DFT-PBEsol gives the point defect N_S (next to 2 Mo and 1 W) in a sheet of WMoS2Se2 (substituted fraction x = 1/12) (remark: doubtful) an ionization potential of 4.94 eV.
mTASK gives the (001) surface of CoPTe in P213 (8.6 Å film) an ionization potential of 4.64 eV.
DFT-r2SCAN gives the (100) surface of SnGeSi4 in I-4m2 (8.0 Å film, hydrogen-capped) an ionization potential of 4.58 eV.
DFT (LDA) gives the (010) surface of Ba2GeNAs in P21/m (8.4 Å film) an ionization potential of 2.84 eV.
HISS predicts that a sheet of Mo2SeTe3 in Cm (thickness 1 layer) (remark: doubtful) has an ionization potential of 5.60 eV.
DFT-PBEsol gives the (010) surface of In2PAs in Pmn21 (17.0 Å film) an ionization potential of 4.90 eV.
DFT (LDA) gives the (100) face of CaBe2N2 in I4/mcm (11.1-Å-thick slab) an ionization potential of 5.52 eV.
DFT-PBEsol predicts that the (010) face of AgBi2S3F in P21/m (7.9-Å-thick slab) has an ionization potential of 5.27 eV.
DFT-PBEsol gives the (010) face of Ga3Al2N2P3 in Cm (3.6-Å-thick slab) an ionization potential of 5.86 eV.
HISS gives the (100) face of GaAlNAs in Pmn21 (6.9-Å-thick slab) an ionization potential of 5.81 eV.
DFT-HSE06 predicts that the (100) face of Cd4HgS4Te in Imm2 (6.4-Å-thick slab) has an ionization potential of 5.58 eV.
DFT-HSE06 gives the (001) face of K2IrO4 in C2/m (17.4-Å-thick slab) an ionization potential of 4.12 eV.
TM predicts that the (001) face of YWN3 in C2/c (5.8-Å-thick slab) has an ionization potential of 5.25 eV.
DFT-r2SCAN gives the (010) surface of YMoN3 in Ama2 (14.4 Å film) an ionization potential of 4.85 eV.
DFT-r2SCAN gives the (11-20) face of GaAl3P2As2 in P3m1 (3.9-Å-thick slab) an ionization potential of 6.00 eV.
DFT-PBEsol gives the (110) face of Sr2SnO4 in Cmce (13.0-Å-thick slab) an ionization potential of 5.32 eV.